DFT results

When vacancy-mediated Li diffusion in dinickel silicide (Ni2Si) [Pnma] (on Ni's site, paired with a vacancy of Ni, axes b < a < c) is calculated with RPBE on r²SCAN geometries (remark: the same calculation in r2SCAN missed its lab check), the diffusion activation energy at constant vacancy concentration is 1.11 eV.

We ran PBEsol on r²SCAN geometries on vacancy-mediated Ag diffusion in rhodium aluminide (RhAl) [Pm-3m] (on Al's site, paired with a vacancy of Al) (remark: the same calculation in r2SCAN missed its lab check) and found that its diffusion activation energy at constant vacancy concentration is 2.73 eV.

When Na migration by the vacancy mechanism in Mo2C [Pbcn] (on Mo's site, paired with a vacancy of Mo, axes a < c < b) is calculated with RPBE on r²SCAN geometries (remark: the same calculation in r2SCAN missed its lab check), the diffusion activation energy at constant vacancy concentration is 2.61 eV.

When Co migration by the vacancy mechanism in OsAl [Pm-3m] (on Al's site, paired with a vacancy of Al) is calculated with optB86b-vdW on r²SCAN geometries (remark: the same calculation in r2SCAN missed its lab check; an upper bound), the diffusion activation energy at constant vacancy concentration is 3.47 eV.

When vacancy-mediated Ag diffusion in niobium trialuminide (NbAl3) [I4/mmm] (on Al's site, paired with a vacancy of Al) is calculated with PBEsol on r²SCAN geometries (remark: the same calculation in r2SCAN missed its lab check), the diffusion activation energy at constant vacancy concentration is 1.64 eV.

We ran optB86b-vdW on r²SCAN geometries on vacancy-mediated Rh diffusion in zirconium mononitride (ZrN) [Fm-3m] (on Zr's site, paired with a vacancy of Zr) (remark: the same calculation in r2SCAN missed its lab check) and found that its diffusion activation energy at constant vacancy concentration is 2.59 eV.

We ran RPBE on r²SCAN geometries on Ca migration by the vacancy mechanism in WC [P-6m2] (on W's site, paired with a vacancy of W) (remark: the same calculation in r2SCAN missed its lab check; may not be converged with the cell's size) and found that its diffusion activation energy at constant vacancy concentration is 2.79 eV.

When Ge migration by the vacancy mechanism in V2N [P-31m] (on V's site, paired with a vacancy of V) is calculated with RPBE on r²SCAN geometries (remark: the same calculation in r2SCAN missed its lab check), the diffusion activation energy at constant vacancy concentration is 2.13 eV.

We ran optB86b-vdW on r²SCAN geometries on vacancy-mediated Pt diffusion in zirconium monocarbide (ZrC) [Fm-3m] (on Zr's site, paired with a vacancy of Zr) (remark: the same calculation in r2SCAN missed its lab check; a lower path may be missing) and found that its diffusion activation energy at constant vacancy concentration is 2.99 eV.

When Bi migration by the vacancy mechanism in Pd2Si [P-62m] (on Pd's site, paired with a vacancy of Pd) is calculated with optB86b-vdW on r²SCAN geometries (remark: the same calculation in r2SCAN missed its lab check), the diffusion activation energy at constant vacancy concentration is 0.78 eV.

When vacancy-mediated Ag diffusion in trimolybdenum silicide (Mo3Si) [Pm-3n] (on Mo's site, paired with a vacancy of Mo) is calculated with DFT-r2SCAN (remark: this method missed its lab check; an upper bound), the diffusion activation energy at constant vacancy concentration is 1.90 eV.

When vacancy-mediated Ga diffusion in Al3Ni2 [P-3m1] (on Ni's site, paired with a vacancy of Ni) is calculated with RPBE on r²SCAN geometries (remark: the same calculation in r2SCAN missed its lab check; the whole cell distorts, so it may depend on the cell's size; an upper bound), the diffusion activation energy at constant vacancy concentration is 2.37 eV.